Calculated properties

| formula | case | method | remark | result |
|---|---|---|---|---|
| neutral Si–O bond hydrolysis in Si(OSiH3)F2–OSiH3 (SiO2 cluster model) in water | in pure water, 4 extra waters treated explicitly, associative pathway other than the most favorable one found | ωB97M-V/C-PCM//B3LYP-D4 | this method missed its lab check | Gibbs energy of activation at 25 °C taken as the largest increase from the reactants or any preceding minimum 68.0 kJ mol⁻¹ |
| the aqueous cleavage of the Si-N bond of Si(NH2)3-NH2 (a cluster model of silicon nitride) by HF2⁻ | 1 further explicit water, etchant at 1 mol/L, an alternative to the lowest path found, associative path | r2SCAN-D4/SMD//B3LYP-D4 | this method missed its lab check; with so few waters the barrier may be far off; ωB97M-V's Si-N barriers are far below those from measured etch rates | Gibbs energy of activation at 25 °C taken as the largest increase from the reactants or any preceding minimum 52.9 kJ mol⁻¹ |
| Si-N cleavage reaction in silicon nitride wet etching by aqueous HF2⁻ (model cluster SiF3-NHSiH3) | with 1 more explicit water and 1 M etchant, adduct-forming associative path | r2SCAN-D4/SMD//B3LYP-D4 | this method missed its lab check; with so few waters the barrier may be far off; ωB97M-V's Si-N barriers are far below those from measured etch rates | Gibbs energy of activation at 25 °C taken as the largest increase from the reactants or any preceding minimum 28.2 kJ mol⁻¹; log10 of the reaction rate per bond in 1/s from the Eyring equation at 25 °C with 1 M etchant 7.8 |
| hydrolysis of the Si–C bond of Si(CH3)(OH)2-CH3 (a low-k organosilicate cluster model) in aqueous solution | 3 explicit H2O added, in neat water, dissociative | PBE0-D3(BJ)/SMD//B3LYP-D4 | this method missed its lab check | Gibbs energy of activation at 25 °C taken as the largest increase from the reactants or any preceding minimum 189.3 kJ mol⁻¹; log10(k_Eyring/s⁻¹) per bond at 25 °C in pure water -20.4 |
| aqueous-phase Si-O bond breaking of the silylated oxide or low-k film cluster model Si(CH2CH2CF3)(CH3)2-OSiH3 by F⁻ | 3 added explicit waters, c(etchant) = 1 mol/L, along the associative path | r2SCAN-D4/SMD//B3LYP-D4 | this method missed its lab check | Gibbs energy of activation at 25 °C taken as the largest increase from the reactants or any preceding minimum 87.4 kJ mol⁻¹; log10 of the reaction rate per bond in 1/s from the Eyring equation at 25 °C with 1 M etchant -2.5 |
| aqueous-phase Si–Si bond scission by water (aided by H3PO4) in the SiH(OH)2-SiH3 cluster model of Si | 3 additional explicit water molecules, 1 M etchant, associative pathway, not the lowest path found | LC-ωPBE-D3(BJ)/SMD//B3LYP-D4 | this method missed its lab check | Gibbs energy of activation at 25 °C taken as the largest increase from the reactants or any preceding minimum 117.9 kJ mol⁻¹ |
| reaction of the OH⁻ anion with Sc(OH)F(H2O)–NHSc(OH)2(H2O) (model compound for ScN) that cleaves the Sc–N linkage in water | hydrolysis in 1 M etchant with 3 extra explicit solvent waters | r2SCAN-D4/SMD//B3LYP-D4 | this method missed its lab check; the metal has fewer neighbors than in many solids, so may react far more easily than its film; the metal may hold too few waters; ωB97M-V's barriers on metals are below measured ones; forms with a further bridge, which can be much lower, were left out | Gibbs energy of activation at 25 °C taken as the largest increase from the reactants or any preceding minimum 42.6 kJ mol⁻¹; log10 of the reaction rate per bond in 1/s from the Eyring equation at 25 °C with 1 M etchant 5.3 |
| the aqueous oxidation of the Ge-Si bond of GeH2(OH)-SiH3 (a cluster model of SiGe) by ClO⁻ | 3 further explicit waters, etchant at 1 mol/L, multistep oxidation | ωB97M-V/C-PCM//B3LYP-D4 | this method missed its lab check; only the oxidant's O transfer was searched, and its Cl transfer may be much faster; ωB97M-V's barriers for Ge and SiGe are far above those from measured etch rates | Gibbs energy of activation at 25 °C taken as the largest increase from the reactants or any preceding minimum 39.0 kJ mol⁻¹; log10 of the reaction rate per bond in 1/s from the Eyring equation at 25 °C with 1 M etchant 6.0 |
| reaction of the OH⁻ anion with In(OH)2(H2O)–AsH2 (model compound for InAs) that cleaves the In–As linkage in water | hydrolysis in 1 M etchant with 2 extra explicit solvent waters | PBE0-D3(BJ)/SMD//B3LYP-D4 | this method missed its lab check; the metal has fewer neighbors than in many solids, so may react far more easily than its film; the metal may hold too few waters; ωB97M-V's barriers on metals are below measured ones | Gibbs energy of activation at 25 °C taken as the largest increase from the reactants or any preceding minimum 117.7 kJ mol⁻¹; log10 of the reaction rate per bond in 1/s from the Eyring equation at 25 °C with 1 M etchant -7.8 |
| Si–C bond cleavage in the low-k organosilicate cluster model Si(OSiH3)2(OH)–CH3 by OH⁻ with N(CH3)4⁺ in aqueous solution | with 3 extra water molecules treated explicitly, 1 mol L⁻¹ preassembled etchant, via an associative pathway | PBE0-D3(BJ)/SMD//B3LYP-D4 | this method missed its lab check; B3LYP-D4 and ωB97M-V disagree, so the saddle may be misplaced | Gibbs energy of activation at 25 °C taken as the largest increase from the reactants or any preceding minimum 146.7 kJ mol⁻¹; log₁₀(k_TST/s⁻¹) per bond (25 °C, [preassociated etchant] = 1 M) -12.9 |
| F⁻ attack on the Si-N bond of Si(NH2)2-NH in the Si(NH2)2NH(SiH2NH)3 ring, a silicon nitride cluster model, in water | 3 added explicit waters, c(etchant) = 1 mol/L, along the associative path | ωB97M-V/C-PCM//B3LYP-D4 | this method missed its lab check; ωB97M-V's Si-N barriers are far below those from measured etch rates | Gibbs energy of activation at 25 °C taken as the largest increase from the reactants or any preceding minimum 86.0 kJ mol⁻¹; log10 of the reaction rate per bond in 1/s from the Eyring equation at 25 °C with 1 M etchant -2.3 |
| the aqueous oxidation of the Si-C bond of Si(OH)2F-CH3 (a cluster model of a low-k organosilicate) by H2O2 with F⁻ | 3 further explicit waters, etchant at 1 mol/L, its parts already together, multistep oxidation | DLPNO-CCSD(T)/CBS//B3LYP-D4 plus ωB97M-V/SMD solvation | this method missed its lab check | Gibbs energy of activation at 25 °C taken as the largest increase from the reactants or any preceding minimum 136.4 kJ mol⁻¹; log₁₀(k_TST/s⁻¹) per bond (25 °C, [preassociated etchant] = 1 M) -11.1 |